Calculated properties

crystal, space group, case, functional, "closest boron–oxygen distance, charge state -3 [Å]"
monoclinic ZrO2, "P21/c, no. 14", boron interstitial, r2SCAN, 1.53